DFT results

We ran DFT (r2SCAN) on an O atom (bonded to 2 Ga and 1 Zn; 2.85 Å from the defect) at interstitial H (charge -1; as H on metal; nearest metals Ga at 1.6 Å, Ga at 2.0 Å, Ga at 2.5 Å, Ga at 3.1 Å and Zn at 3.4 Å) in amorphous gallium-zinc oxide (2:1 Ga:Zn) (remark: not checked against measurements; a learned potential made the glass; usually not the lowest form at this charge; without the cell's charged background, about 0.2 eV higher per unit of positive charge; with the core hole its sign may differ) and found that its initial-state O 1s binding-energy shift (relative to its element's mean in the defect-free film) is 0.17 eV and its initial-state O 1s binding-energy shift (relative to the same atom without the defect) is 0.17 eV.
We ran DFT (r2SCAN) on an O atom (bonded to 1 In and 3 Zn; 2.61 Å from the defect) at an O vacancy holding two H (charge 0; as two H on metals; the missing O was bonded to 1 In and 2 Zn; nearest metals Zn at 1.9 Å, In at 2.1 Å, Zn at 2.1 Å, Zn at 2.8 Å and Zn at 3.0 Å) in non-crystalline In–Ga–Zn oxide with [In]:[Ga]:[Zn] = 5:1:6 (remark: not checked against measurements; a learned potential made the glass; includes a lasting rearrangement of the glass; with the core hole its sign may differ) and found that its initial-state O 1s binding-energy shift (relative to its element's mean in the defect-free film) is 0.12 eV and its initial-state O 1s binding-energy shift (relative to the same atom without the defect) is 0.00 eV.